Crystal  Space group  Case  Theory  Energy difference ΔE with respect to the unstrained lattice [meV/atom]  Direction-averaged in-plane stress σip (positive for tension) [GPa]
tetragonal HgBa₂CuO₄  P4/mmm  (001) plane strained biaxially by +3%  MACE-MPA-0 (machine-learned potential)  14.39  3.843